Computed values

rev-vdW-DF2 gives the ring fragment cyclo[CCHCHCHCH] bound to the Si-terminated (111) surface of C54-type TiSi₂ (remark: the surface itself rearranges) a shortest C-Si distance (adsorbate C, surface Si) of 1.83 Å, a shortest C-Ti distance (adsorbate C, surface Ti) of 2.31 Å, a longest carbon-carbon bond length in the adsorbate of 1.44 Å and a C–H bond length in the adsorbate of 1.09 Å. rev-vdW-DF2 predicts that CH₃CH₂CH₂CH₂ on a NiSi(010) surface terminated by both Ni and Si atoms (indexed with b < a < c) has a shortest C-Si distance (adsorbate C, surface Si) of 1.92 Å and a longest carbon-carbon bond length in the adsorbate of 1.53 Å. rev-vdW-DF2 gives COOH* on Si-terminated NiSi₂(111) a shortest C-Si distance (adsorbate C, surface Si) of 1.95 Å, a r_max(O–C), adsorbate-internal bonds of 1.36 Å and an O–H bond length in the adsorbate of 0.98 Å. rev-vdW-DF2 gives C₆H₆ on Si-terminated tetragonal MoSi₂(112) with 16.9 preadsorbed Si atoms/nm² (lateral cell area: 1.24 nm²) (remark: the surface itself rearranges; the layer rearranges into a lower form than its reference; the layer has a lower arrangement that the search missed) a shortest C-Si distance (adsorbate C, surface Si) of 1.98 Å and a longest carbon-carbon bond length in the adsorbate of 1.50 Å. rev-vdW-DF2 predicts that CHCHCC(ads) on CoSi₂(110) with Co/Si termination has a shortest C-Si distance (adsorbate C, surface Si) of 1.87 Å, a shortest C-Co distance (adsorbate C, surface Co) of 1.91 Å, a longest carbon-carbon bond length in the adsorbate of 1.47 Å and a r_max(C–H), adsorbate-internal bonds of 1.10 Å.